Simulation summary

| Formula | Space group | System | Method | Result |
|---|---|---|---|---|
| In$_9$Ni$_4$La$_{11}$ | Cmmm | - | PBE | largest spin moment on one atom 0.000 μB |
| CuCoFe$_2$ | Pmmm | - | BLYP | net moment 1.59 μB/atom |
| 2H-WTe2 | P63/mmc | - | LDA | lowest optical phonon at the zone centre (negative if imaginary) 26.10 cm⁻¹ |
| Bi$_2$Sb$_2$SeS$_2$Te$_3$ | - | sheet | HSEsol | ionization energy 5.76 eV |